Calculations on MgMnMo2N4 (P2/c, monoclinic) with r2SCAN yield an rms displacement u_rms of Mo along [100] at T = 298 K of 0.042 angstrom, a root mean square displacement (RMSD) of Mo along the crystallographic b axis at 298 K of 0.041 angstrom, a r.m.s. amplitude of thermal vibration of Mo along the c-axis at T = 298 K of 0.040 angstrom, an rms displacement u_rms of N along [100] at T = 298 K of 0.057 angstrom, a root mean square displacement (RMSD) of N along the crystallographic b axis at 298 K of 0.058 angstrom and a r.m.s. amplitude of thermal vibration of N along the c-axis at T = 298 K of 0.058 angstrom.

With r2SCAN, we obtain for Cs3GdSb2O6 (P-3m1, trigonal) (T/K = 600) a frequency ω at which the normalized cumulative κ_L of 100 nm grains reaches 50% of 39 1/cm and a frequency ω at which the normalized cumulative κ_L of 100 nm grains reaches 90% of 188 1/cm.

With HSE06 with spin–orbit coupling, we obtain for conduction electrons in ordered InTe0.5S2.5 (P1, triclinic) a S at carrier concentration 1e+18 cm⁻³ and T = 600 K of -639 μV/K, a S at carrier concentration 1e+19 cm⁻³ and T = 600 K of -442 μV/K, a S at carrier concentration 1e+20 cm⁻³ and T = 600 K of -252 μV/K and a S at carrier concentration 1e+21 cm⁻³ and T = 600 K of -91 μV/K.

With r2SCAN+rVV10, we obtain for WOF4 (I4) a F_vib(50 K) of 65 meV per atom, a F_vib(100 K) of 62 meV per atom, a F_vib(200 K) of 49 meV per atom, a F_vib(298 K) of 27 meV per atom, a F_vib(600 K) of -73 meV per atom and a F_vib(1000 K) of -262 meV per atom.

Calculations on LaPdSbO6 (P312, trigonal) (T/K = 600) with r2SCAN yield an a-axis κ_ph within one 100 nm crystallite of 3.9 W/(m K), a single-grain lattice thermal conductivity κ_l (b axis, 100 nm grain) of 3.9 W/(m K) and a κ_L ∥ c (within one 100 nm grain) of 2.8 W/(m K).

With HSE06 with spin–orbit coupling, we obtain for CuBe2GaTe4 (I-42m, tetragonal) an a-axis electrical conductivity per relaxation time σ/τ of the undoped material at 900 K of 0.00067 ×10¹⁸ per Ω m s and a conductivity-to-relaxation-time ratio (undoped, c direction, 900 K) of 0.00070 ×10¹⁸ per Ω m s.

With HSE06 with spin–orbit coupling, we obtain for TiAsTe (Immm, orthorhombic) an intrinsic carrier concentration n_i at T = 300 K of 1.6e+20 cm^-3, an intrinsic carrier concentration n_i at T = 600 K of 2e+20 cm^-3 and an intrinsic carrier concentration n_i at T = 900 K of 2.7e+20 cm^-3.

Calculations on Y2Mo2O7 (I41/a) with r2SCAN+U yield a one-dimensional rms displacement of Y atoms at 0 K of 0.039 angstrom, a one-dimensional rms displacement of Mo atoms at 0 K of 0.031 angstrom and a one-dimensional rms displacement of O atoms at 0 K of 0.056 angstrom.

With r2SCAN, we obtain for GaTaO4 (I41md) an ε_s of 36.

Calculations on p-type carriers in trisodium hexachlororhodate (Na3RhCl6) (P-31c, trigonal) with r2SCAN with spin–orbit coupling (remark: The holes are so heavy that they may hop rather than move in bands, which the calculation assumes) yield a S at carrier concentration 1e+18 cm⁻³ and T = 300 K of 774 μV/K, a S at carrier concentration 1e+19 cm⁻³ and T = 300 K of 576 μV/K, a S at carrier concentration 1e+20 cm⁻³ and T = 300 K of 377 μV/K and a S at carrier concentration 1e+21 cm⁻³ and T = 300 K of 173 μV/K.

Calculations on p-type carriers in potassium magnesium trichloride (KMgCl3) (P4/mbm, tetragonal) with r2SCAN with spin–orbit coupling yield a (PF/τ)_max (300 K) of 18 ×10¹⁰ W/(m K² s), a (PF/τ)_max (600 K) of 35 ×10¹⁰ W/(m K² s) and a (PF/τ)_max (900 K) of 47 ×10¹⁰ W/(m K² s).

With r2SCAN, we obtain for magnesium chromate(VI) (MgCrO4) (C2/m, monoclinic) (T/K = 300) a κ_L,a of 1.7 W/(m K), a phonon thermal conductivity along b of 1.4 W/(m K) and a LTC along the c-axis of 1.8 W/(m K).